Compound  Symmetry  Functional  Mean distance from Y to its 18 nearest neighbours [Å]
LaYNi8Ge2  Immm, No. 71  DFT (r2SCAN)  3.067